First-principles data

crystal	space group	functional	heat of formation [eV/atom]
CrMn₂Ru	P4/mmm	r2SCAN	-0.17
C₈H₆N₄O₂	P2₁/c	r²SCAN+rVV10	-0.11
Bi₄MgO₉	P2/c	r2SCAN	-1.30
Br₃Cl	P1̄	r²SCAN+rVV10	-0.05
Zr₃PdGa₃	C2/m	r2SCAN	-0.73
KTaBr₃Cl₃	R3m	r²SCAN+rVV10	-1.55
Zr₆Co₂Pd	Immm	r2SCAN	-0.24
C₃H₅ClCu₂N₄S	C2/c	r²SCAN+rVV10	-0.05